{"formula": "ZnSe (zinc selenide)", "sg": "R3m", "case": "(0001)-plane biaxial strain: +2%, cell clamped out of plane", "xc": "PET-OMat-S (machine-learned potential)", "lowest zone-center optical phonon frequency (negative if imaginary) [cm⁻¹]": 44.05}
{"formula": "Sn2Si2Ge3C", "sg": "Cmm2", "xc": "PBEsol+D3", "average DOS within approximately ±0.4 eV of the Fermi level [states/eV per atom]": 0.202, "E_mix (ref. Sn2Si5C and Sn2Ge5C, both Cmm2) [meV per atom]": -28.01}
{"formula": "Zn4MgSSe4", "sg": "I-4m2", "case": "[001] axis strained uniaxially by +1%", "xc": "HSE06", "average strain perpendicular to the loading direction [%]": -0.370}
{"formula": "ZnCdTe2", "sg": "Cm", "xc": "Stillinger-Weber (force field)", "largest normal-mode wavenumber at the simulation cell's Brillouin-zone center [cm⁻¹]": 267.2}
{"formula": "PtPd2Hf", "sg": "P4/mmm", "xc": "HSE06", "mean atomic volume [Å^3/atom]": 16}
{"formula": "GaBiO3", "sg": "Pcca", "case": "[001] axis strained uniaxially by -1.2%", "xc": "PBEsol", "mean atomic volume [Å^3/atom]": 14}
{"formula": "GaAl3N2P2", "sg": "Cmm2", "xc": "HSE06", "formation energy from the elements [eV per atom]": -0.7}
{"formula": "NiRhSc2", "sg": "P4/mmm", "xc": "PBEsol", "formation energy from the elements [eV per atom]": -0.7}
{"formula": "BeKSb", "sg": "P63/mmc", "xc": "r2SCAN", "harmonic average of the effective mass of holes over crystal directions [m0]": 0.282}
{"formula": "NiZrGe", "sg": "P-62m", "xc": "PBEsol", "C33 [GPa]": 260.0, "C44 [GPa]": 116.9, "ν_H": 0.301, "polycrystalline P-wave velocity [km s⁻¹]": 5.738, "speed of sound (shear waves, polycrystal) [km s⁻¹]": 3.058, "θ_D from elastic constants [K]": 410.2}
{"formula": "HgCd4S4Se", "sg": "R3m", "xc": "SG4", "harmonic average of the effective mass of holes over crystal directions [m0]": 0.189}
{"formula": "TiZrHf2Si2", "sg": "Fmm2", "xc": "PET-OMAD-S (machine-learned potential)", "formation energy from the elements [eV per atom]": -0.8}
{"formula": "CeTeH", "sg": "P63/mmc", "xc": "r2SCAN", "total magnetic moment per atom [μB/atom]": 0.3}
{"formula": "CuYSrS3", "sg": "Cmcm", "xc": "vdW-DF-cx", "calculated band-gap energy [eV]": 1.3}
{"formula": "In3BP4", "sg": "P-4m2", "case": "using the Ga3BP4 cell parameters", "xc": "PBEsol", "average DOS within approximately ±0.2 eV of the Fermi level [states/eV per atom]": 0.083}
{"formula": "Ag2SiSTe2", "sg": "Cmc21", "xc": "PET-OMat-S (machine-learned potential)", "Hill shear modulus [GPa]": 11.75, "modulus of elasticity (Hill average) [GPa]": 32.14, "ν_H": 0.368, "polycrystalline P-wave velocity [km s⁻¹]": 3.243, "speed of sound (shear waves, polycrystal) [km s⁻¹]": 1.483, "θ_D from elastic constants [K]": 164.8}